{"compound": "orthorhombic strontium pyrotantalate (Sr₂Ta₂O₇)", "space_group": "Pnnm, orthorhombic", "method": "r2SCAN", "magnetic moment [Bohr magnetons per atom]": 0.0}
{"compound": "rhombohedral Cs1 N8 Sc4 Zr3", "space_group": "R-3m, rhombohedral", "method": "r2SCAN", "formation enthalpy [eV per atom]": -1.9}
{"compound": "triclinic Mg1 Ni1 O7 Sb2", "space_group": "P-1, triclinic", "method": "r²SCAN+U", "K_0 [GPa]": 153}
{"compound": "InAl3N4", "space_group": "I-42m", "method": "r2SCAN", "volume per atom [Å3/atom]": 12}
{"compound": "monoclinic Al1 Ga1 N4 Si1 Zn1", "space_group": "Pc, monoclinic", "system": "substitutional Hf on the Al site (HfAl)", "method": "a hydrogen-like model (on r²SCAN's band mass)", "remark": "a hydrogen-like estimate", "Hf donor level below the conduction band minimum (HSE06) [eV]": 0.05, "distance of the deepest charge transition level from the closer band edge, calculated with HSE06 [eV]": 0.05}
{"compound": "triclinic K6 Mo3 O13 Rb1", "space_group": "P-1, triclinic", "method": "r²SCAN+U", "signed distance to the hull of all other phases (positive above) [meV/atom]": 44}
{"compound": "LiGdMg14Se16", "space_group": "I4/mmm", "method": "HSEsol", "volume per atom [Å3/atom]": 20}
{"compound": "orthorhombic lead metastannate (PbSnO₃)", "space_group": "Imma, orthorhombic", "method": "r2SCAN", "shear modulus [GPa]": 73, "Young's modulus of elasticity [GPa]": 191}
{"compound": "hexagonal N3 Sc1 Zn3", "space_group": "P6₃/mmc, hexagonal", "method": "DD-r²SCANH with spin-orbit coupling", "calculated electronic band gap [eV]": 1.9}
{"compound": "tetragonal tantalum borate (TaBO₄)", "space_group": "I4₁/amd, tetragonal", "system": "start: r²SCAN", "method": "GW (G0W0 from r²SCAN)", "calculated electronic band gap [eV]": 5.6}
{"compound": "ThZnAsN", "space_group": "P4/nmm", "method": "r2SCAN", "density [g cm⁻³]": 8.47, "signed distance to the hull of all other phases (positive above) [meV/atom]": -157, "cohesion energy [eV per atom]": 5.07}
{"compound": "TiW4C5", "space_group": "P-6m2", "method": "r2SCAN", "density [g cm⁻³]": 13.62, "signed distance to the hull of all other phases (positive above) [meV/atom]": 4, "cohesion energy [eV per atom]": 7.82, "density of states at the Fermi level [per eV per atom]": 0.13}